[DFT-HSE06] AuPtHf2, (001)-oriented slab, roughly 13 angstroms thick, using the ordered phase's crystallographic axes: density of states within about 0.2 eV of the Fermi level = 0.369 states/eV per atom
[DFT-HSE06] Ga3AlNAs3 (Pmm2), neutral O interstitial, 32-atom cell, from the pure elements (remark: doubtful: it includes the strain energy of another functional's geometry): defect formation energy = -1.92 eV
[DFT-PBEsol] AlPtCaSr (R3m): lowest optical phonon at the zone centre (negative if imaginary) = 78.07 cm⁻¹
[SOGGA11] Pd2PtSc5 (Fmmm), neutral scandium on the platinum site, 32-atom supercell: density of states within about 0.4 eV of the Fermi level = 1.111 states/eV per atom
[OFR2] TaW3Se7Te (P3m1), neutral W vacancy (site 3 of 3), 48-atom cell, from the pure elements (remark: doubtful: it includes the strain energy of another functional's geometry): defect formation energy = 4.73 eV
[DFT (LDA)] CrRaS2, (001)-oriented slab, ≈9-Å-thick layer with the outermost S substituted by Te, indices in the ordered crystal's lattice basis: net moment = 0.99 μB per atom
[optPBE-vdW] Zn2NbMg (P4/mmm), neutral magnesium on the niobium site, 32-atom supercell: density of states within about 0.4 eV of the Fermi level = 0.363 states/eV per atom
[r²SCAN+SOC] Pt3PdGe2 (Pmc21), (110)-oriented surface, film thickness 9.9 Å (remark: doubtful: it includes the strain energy of another functional's geometry): surface energy = 1.28 J/m²
[HSE12] Cd2BaCs2Te4 (C2/m): calculated band gap = 2.50 eV
[MEAM (force field)] Ni3CoFe (I4mm), (110)-oriented surface, film thickness 6.9 Å: surface energy = 2.04 J/m²
[revTPSS] Ir6TaHf (Fm-3m) (remark: doubtful: it includes the strain energy of another functional's geometry): energy of formation = -0.76 eV per atom
[DFT-r2SCAN] Al8MoW2 (C2/m), aluminum-site cadmium (next to 7 Al and 5 W), site fraction 1/24: lattice constant a = 9.183 Å, lattice constant b = 3.682 Å, lattice constant c = 10.00 Å, mean distance from the doped site to its 12 nearest neighbours = 2.846 Å, change in volume per atom = 1.074 %
[DFT-r2SCAN] trirutile V2WO6, (100)-oriented surface, film thickness 4.6 Å: net moment = 0.44 μB per atom
[DFT-r2SCAN] MnCo2Ge (I4/mmm): net moment = 1.26 μB per atom [expt.: MnCo2Ge (Fm-3m): saturation moment per atom 1.27 μB (magnetisation measurement)]
[DFT (LDA)] Tl2MgSiTe4 (I-42m): calculated band gap = 0.55 eV
[MS1] SnGe2Si3N8 (R-3m), neutral Ge-on-Si antisite, 28-atom cell: calculated widest gap near the Fermi level = 2.283 eV, calculated gap between filled and empty levels = 2.283 eV
[TM] Zn4Ni5Ir (P4/mmm): density of states within about 0.2 eV of the Fermi level = 0.625 states/eV per atom
[DFT-PBEsol] InCu6Ag (P-6m2), neutral oxygen in an interstitial position, 24-atom cell, μi = μi(pure element): defect formation energy = -0.24 eV
[DFT-HSE06] CdAg2GeSeTe3 (Cm), (010)-oriented surface, film thickness 8.8 Å: ionization potential = 5.68 eV
[HISS] Bi2NiF8 (C2/m) (remark: not the ground state; doubtful: the k-points may have missed a band edge, or a crossing of bands): calculated band gap = 6.24 eV
[DFT-PBEsol] YCuSi (P63/mmc): density of states within about 0.4 eV of the Fermi level = 0.452 states/eV per atom
[DFT-PBEsol] Zn3Cd2SSe4 (C2), (100)-oriented surface, film thickness 9.1 Å: calculated band gap = 1.12 eV
[SCAN+rVV10] GaIn7Se6S2 (P1), neutral missing indium atom (site 4 of 7), 32-atom supercell: calculated widest gap near the Fermi level = 0.851 eV, calculated gap between filled and empty levels = 0.000 eV
[DFT-HSE06] Nb3TiCN3 (Pm-3m), carbon-site sulfur, site fraction 1/4: density of states within about 0.4 eV of the Fermi level = 0.324 states/eV per atom
[OFR2] TaWMo4P6 (P1), neutral Mo vacancy (site 4 of 4), 36-atom cell: density of states within about 0.4 eV of the Fermi level = 0.405 states/eV per atom
[DFT-HSE06] Y2TeS (P63/mmc), (11-20) surface, 10.0 Å film (remark: doubtful: it includes the strain energy of another functional's geometry): surface energy = 0.98 J/m²
[PBEsol+DMFT] W3VSe5Te3 (Pm): largest lasting moment of a d shell in the paramagnet = 0.415 μB, largest instantaneous moment of a d shell = 1.888 μB, mass enhancement of the quasiparticles = 1.233
[MACE-MPA-0 (machine-learned potential)] Hf2TiCr2N5 (R-3m), neutral missing titanium atom, 40-atom cell, μi = μi(pure element): defect formation energy = 2.61 eV
[DFT-PBEsol] Ba3SrCu2Si4O14 (Cm): net moment = 0.08 μB per atom
[DFT-HSE06] HfPdSi (Pnma), neutral Pd interstitial, 24-atom cell, from the pure elements (remark: doubtful: it includes the strain energy of another functional's geometry): defect formation energy = 4.28 eV
[DFT-PBEsol] Hf3Zr3GaBi2 (P-62m): elastic constant C33 = 152.8 GPa, elastic constant C44 = 67.94 GPa, highest zone-centre vibration of the computed cell = 269.4 cm⁻¹, energy of mixing from Hf6GaBi2 and Zr6GaBi2 in the P-62m structure = -41.83 meV/atom, Poisson's ratio (Hill average) = 0.287, longitudinal speed of sound in a polycrystal = 4.184 km/s
[DFT-r2SCAN] WMo2Ge3Si3 (Cm): density of states within about 0.4 eV of the Fermi level = 0.141 states/eV per atom